{"compound": "HfTi2Mo3N6", "space_group": "P3m1", "method": "DFT-PBEsol", "average volume per atom [Å^3/atom]": 10.0}
{"compound": "beta-NaS", "system": "(11-20) plane strained biaxially by +1.5%", "method": "DFT-PBEsol", "electron effective mass [m_e]": 0.46}
{"compound": "PtPd3Si4", "space_group": "Amm2, #38", "method": "MACE-MPA-0 (machine-learned potential)", "G_VRH [GPa]": 61.12, "VRH-averaged elastic modulus E [GPa]": 162.8, "Poisson's ratio ν_H in the Hill approximation": 0.332, "longitudinal acoustic velocity (polycrystalline average) [km/s]": 5.146, "polycrystalline transverse sound velocity [km/s]": 2.581, "Debye temperature (elastic) [K]": 356.1}
{"compound": "GdS", "space_group": "Fm-3m, #225", "method": "DFT-PBEsol", "remark": "not the ground state", "C12 [GPa]": 17.33, "C44 [GPa]": 30.63, "largest on-site spin moment [Bohr magnetons]": 6.657, "Poisson's ratio ν_H in the Hill approximation": 0.260, "longitudinal acoustic velocity (polycrystalline average) [km/s]": 4.714, "polycrystalline transverse sound velocity [km/s]": 2.687}
{"compound": "Si5GeN8", "space_group": "Cc, #9", "method": "rSCAN", "remark": "doubtful: it includes the strain energy of another functional's geometry", "formation enthalpy [eV/atom]": -1.05}
{"compound": "BiSbSTe2", "space_group": "R3m, #160", "method": "DFT (LDA)", "remark": "doubtful: the gap is so narrow that the bands may be inverted", "hole effective mass (harmonic mean over directions) [m_e]": 0.357}
{"compound": "LaYRu6Si4", "space_group": "Pmmm", "method": "DFT-PBEsol", "near-Fermi-level density of states (DOS, window half-width ≈ 0.4 eV) [states/eV per atom]": 0.738}
{"compound": "Li2BiVS6", "space_group": "R-3", "method": "PET-OMat-S (machine-learned potential)", "remark": "without LO-TO splitting", "maximum zone-center phonon frequency (no LO-TO splitting) [cm-1]": 345}
{"compound": "Y2InN3", "space_group": "P-3m1, #164", "method": "DFT-HSE06", "calculated VBM–CBM gap [eV]": 2.36}
{"compound": "SnCdS2", "space_group": "P4/mmm", "system": "on the lattice of SnGeS2", "method": "DFT-PBEsol", "near-Fermi-level density of states (DOS, window half-width ≈ 0.2 eV) [states/eV per atom]": 0.190}
{"compound": "BaCaHf2O6", "space_group": "P4mm, #99", "method": "DFT-PBE", "remark": "doubtful", "formation enthalpy [eV/atom]": -3.33}
{"compound": "LuNi2B2C", "space_group": "I4/mmm, #139", "system": "(001) plane strained biaxially by +1.5%", "method": "DFT-PBEsol", "near-Fermi-level density of states (DOS, window half-width ≈ 0.2 eV) [states/eV per atom]": 0.476, "E(ε) − E(0) [meV atom⁻¹]": 4.387, "mean in-plane stress σ_∥ (positive = tensile) [GPa]": 4.396}